Simulation summary

Calculations on a single I atom adsorbed on Si-terminated C54 TiSi2(111) at a precoverage of 17.6 Si nm⁻² (slab area 1.36 × 10⁻¹⁴ cm² per cell) with optB88-vdW//rev-vdW-DF2 (remark: the same calculation in rev-vdW-DF2 missed its lab check on clean surfaces; the surface itself rearranges; the layer rearranges into a lower form than its reference; the layer has a lower arrangement that the search missed; the search may have missed a lower arrangement of the layer) yield an adsorption energy, with more negative values meaning stronger binding of -3.07 eV and an adsorption energy penalty vs. the clean surface (positive = weaker binding) of -0.63 eV.